Calculated properties

DFT-PBEsol predicts that GeSn<sub>3</sub>Si<sub>2</sub>N<sub>8</sub> (space group Pm) has a density of 5.175 g/cm³, a mean distance to the nearest neighbour of 1.835 Å, a lattice constant a of 8.285 Å, a lattice constant b of 3.176 Å, a lattice constant c of 8.370 Å and a β of the conventional cell of 119.6 °.
DFT-PBE predicts that Ba<sub>2</sub>CaNSb (space group P4/mmm) has a density of 4.910 g/cm³, a mean distance to the nearest neighbour of 2.842 Å, a mean distance from Ca to its 2 nearest neighbours of 2.470 Å and a mean distance from Ba to its 2 nearest neighbours of 2.777 Å.